* F2 adsorbed on bare Cu(111), coverage 1.14 per nm², reacted: split into 2 × F (on Cu), 1 F-F bond opened: r²SCAN+rVV10 shortest interfacial F-Cu bond, adsorbate F to substrate Cu 2.00 Å